Task: estimate the r²SCAN result for FeRh₄Ga₃ in P4/mmm.
Answer: electrons per atom (filled shells, Fe 3d) 6.4, band centre from the Fermi level (filled shells, Fe 3d) -4.08 eV, electrons per atom (filled shells, Rh 4d) 8.4, band centre from the Fermi level (filled shells, Rh 4d) -3.20 eV, electrons per atom (filled shells, Ga 4s) 1.0 and band centre from the Fermi level (filled shells, Ga 4s) -8.14 eV

Task: estimate the r²SCAN+U result for ScPuO₅ in C2/c.
Answer: sizes of spin moments (with spin-orbit coupling, Pu) 0.98 μB

Q: What does r²SCAN+rVV10 give for C11H13ClN2O in P-1?
A: The bulk over shear modulus is 3.80, the longitudinal sound speed is 3.73 km/s, the transverse sound speed is 1.65 km/s, the mean sound speed is 1.86 km/s, the Debye temperature is 263 K and the minimum lattice thermal conductivity is 0.88 W/(m K).

Q: What does r²SCAN give for YZr₂NiCu₂Al₃ in Amm2?
A: The plasma frequency is 2.92 eV, the rms Fermi velocity is 3.02 ×10⁵ m/s, the resistivity times mean free path is 18.2 ×10⁻¹⁶ Ω m², the lowest plasma frequency is 2.64 eV, the highest plasma frequency is 3.35 eV and the resistivity times mean free path along best axis is 13.9 ×10⁻¹⁶ Ω m².

Q: What does r²SCAN give for Ca2Ni15Zn2 in R-3m?
A: The plasma frequency is 3.28 eV, the rms Fermi velocity is 2.24 ×10⁵ m/s, the resistivity times mean free path is 14.5 ×10⁻¹⁶ Ω m², the lowest plasma frequency is 3.13 eV, the highest plasma frequency is 3.36 eV and the resistivity times mean free path along best axis is 13.8 ×10⁻¹⁶ Ω m².

Q: What does r²SCAN+U give for Sr₂SmCu₂GaO₇ in Ima2?
A: The field gradient Vzz (Sr) is -3.25 ×10²¹ V/m², the field gradient's asymmetry (Sr) is 0.68, the quadrupole coupling size (Sr) is 24.0 MHz, the highest NQR line (Sr) is 3.84 MHz, the field gradient Vzz (Cu) is -10.6 ×10²¹ V/m² and the field gradient's asymmetry (Cu) is 0.04.

Q: What does r²SCAN give for YPd₁₂Sn₃ in P4/mmm?
A: The reflectance (450 nm) is 57 %, the reflectance (550 nm) is 66 %, the reflectance (633 nm) is 63 % and the reflectance (650 nm) is 63 %.

Q: What does r²SCAN+SOC give for LiRa₂Fe₂N₃ in C2/c?
A: The magnetic anisotropy constant is 0.080 MJ/m³ and the magnetic anisotropy energy is 0.037 meV per magnetic atom.

Task: estimate the r²SCAN+rVV10 result for Cs₂Hg₃S₄ in Ibam.
Answer: mean Bader basin volume (Cs) 35.7 Å³, mean Bader basin volume (Hg) 24.5 Å³ and mean Bader basin volume (S) 29.1 Å³

Task: estimate the r²SCAN result for SrNiAuSn₂ in P4/nmm.
Answer: electrons per atom (filled shells, Ni 3d) 9.0, band centre from the Fermi level (filled shells, Ni 3d) -1.81 eV, electrons per atom (filled shells, Au 5d) 9.7, band centre from the Fermi level (filled shells, Au 5d) -4.76 eV, electrons per atom (filled shells, Sn 5s) 1.6 and band centre from the Fermi level (filled shells, Sn 5s) -7.52 eV

Task: estimate the r²SCAN+U shifted to the HSE06 gap result for Ba₂MnF₆ in I4/mmm.
Answer: refractive index at long wavelengths 1.57, electronic permittivity 2.46, refractive index at 589 nm 1.58, birefringence at long wavelengths 0.010, birefringence at 589 nm 0.011 and Abbe number 75

Task: estimate the r²SCAN+U+rVV10 result for kambaldaite (NaNi₄(CO₃)₃(OH)₃·3H₂O).
Answer: field gradient Vzz (Na) -0.47 ×10²¹ V/m², field gradient's asymmetry (Na) 0.00, quadrupole coupling size (Na) 1.19 MHz, highest NQR line (Na) 0.596 MHz, field gradient Vzz (C) 2.79 ×10²¹ V/m² and field gradient's asymmetry (C) 0.18

Task: estimate the r²SCAN+U result for NiSc₂B₄O₁₀ in P2₁/c.
Answer: nearest neighbours (B–O) 1.41 Å, nearest neighbours (Ni–O) 1.97 Å and nearest neighbours (Sc–O) 2.06 Å

Q: What does r²SCAN give for MgTi₂Ni₃ in P4/mmm?
A: The elastic constant (C11) is 173 GPa, the elastic constant (C12) is 108 GPa, the elastic constant (C13) is 85.1 GPa, the elastic constant (C33) is 181 GPa, the elastic constant (C44) is 57.4 GPa and the elastic constant (C66) is 68.8 GPa.

Q: What does r²SCAN+SOC give for C₁₀H₄N₂S₂ in P1̄?
A: The valence spin splitting is 0.00 meV, the valence spin splitting coefficient α is 0.00 eV Å, the conduction spin splitting is 0.00 meV and the conduction spin splitting coefficient α is 0.00 eV Å.

Task: estimate the r²SCAN result for Y₂HfRh₅Ga₂ in P4/mbm.
Answer: permittivity at 633 nm (ε1) -0.76 and permittivity at 633 nm (ε2) 15

Task: estimate the r²SCAN result for YPd₂Pt₃ in P6/mmm.
Answer: absorption of a small sphere in water (400 to 700 nm) 16 μm²/μm³ and absorption of a small sphere in water (700 to 1350 nm) 4.1 μm²/μm³

Q: What does r²SCAN give for VMoRh₃ in C2/c?
A: The electrons per atom (filled shells, V 3d) is 3.7, the band centre from the Fermi level (filled shells, V 3d) is -2.01 eV, the electrons per atom (filled shells, Mo 4d) is 5.1, the band centre from the Fermi level (filled shells, Mo 4d) is -2.86 eV, the electrons per atom (filled shells, Rh 4d) is 8.2 and the band centre from the Fermi level (filled shells, Rh 4d) is -3.11 eV.

Q: What does r²SCAN give for C₉H₁₃NO₄ in Cc?
A: The r2SCAN gap without the coupling is 3.57 eV.

Q: What does r²SCAN give for Ti₂Mn₄Ga₃C₃ in C2/c?
A: The electrons per atom (filled shells, Ti 3d) is 2.9, the band centre from the Fermi level (filled shells, Ti 3d) is -2.62 eV, the electrons per atom (filled shells, Mn 3d) is 5.6, the band centre from the Fermi level (filled shells, Mn 3d) is -2.90 eV, the electrons per atom (filled shells, Ga 4s) is 1.2 and the band centre from the Fermi level (filled shells, Ga 4s) is -6.77 eV.

Q: What does r²SCAN+U give for LiLa₄NiO₈ in Cmmm?
A: The gap slope with pressure is 11.0 meV/GPa, the calculated gap slope with log volume is -1.68 eV, the calculated least direct gap slope with log volume is -1.68 eV, the log moment slope with log volume is 0.68 and the hydrostatic bulk modulus is 153 GPa.

Q: What does r²SCAN+rVV10 shifted to the HSE06 gap give for Cs2ZnCrS4 in Fddd?
A: The calculated onset above band gap is 0.03 eV, the onset of direct absorption at 10 per μm is 2.65 eV, the direct absorption at 589 nm is 0.00 per μm and the efficiency of an ideal solar cell 0.5 μm thick by direct absorption is 12.8 %.

Task: estimate the r²SCAN+rVV10 result for C₁₂H₇CuN₆O₂ in P2₁.
Answer: bulk over shear modulus 2.40, longitudinal sound speed 3.85 km/s, transverse sound speed 1.99 km/s, mean sound speed 2.23 km/s, Debye temperature 295 K and minimum lattice thermal conductivity 0.86 W/(m K)

Task: estimate the r²SCAN result for Zr₃CoAl₃Si₂ in P6̄2m.
Answer: absorption of a small sphere in water (400 to 700 nm) 11 μm²/μm³ and absorption of a small sphere in water (700 to 1350 nm) 3.9 μm²/μm³